Simulation summary

Q: What does PBE0 give for triclinic AgNbMoO<sub>6</sub> (space group P1)?
A: The formation energy is -1.91 eV per atom.

Task: estimate the r²SCAN+rVV10 result for cubic NaLiSr<sub>2</sub>H<sub>6</sub> (space group Fm-3m).
Answer: formation energy -0.51 eV per atom